Simulation summary

| Crystal | Space group | Functional | Result |
|---|---|---|---|
| orthorhombic CrGeON | Pmc2_1, #26 | r²SCAN | maximum local spin magnetic moment μ_spin within a sphere 3.14 μB; energy of the lowest competing magnetic order relative to the lowest altermagnetic order -232 meV per magnetic atom |
| tetragonal Ta4Co4Si7 | I4/mmm, #139 | r²SCAN | bare plasma frequency ωpl 2.38 eV; √⟨v_F²⟩ 2.51 ×10⁵ m/s; ρλ 24.4 ×10⁻¹⁶ Ω m²; minimum plasma frequency 2.20 eV; ωp,max 2.70 eV; ρλ product along the best axis 22.2 ×10⁻¹⁶ Ω m² |
| cubic TbCu4Ag | F-43m, #216 | r²SCAN | unscreened free-carrier plasma energy ħω_p 3.47 eV; energy of the lowest plasmon mode 10.23 eV; plasmonic figure of merit −ε′/ε″ at 633 nm 0.13; solar absorptance αs (opaque) 36 %; T_vis of a 10 nm film 24 %; average imaginary part of the interband relative permittivity (800–2500 nm) 38 |
| C7H13NO2 | P-1 | r2SCAN+rVV10 | average Bader charge of C 0.30 e; average Bader charge of H 0.13 e; average Bader charge of O -1.29 e; average Bader charge of N -1.18 e |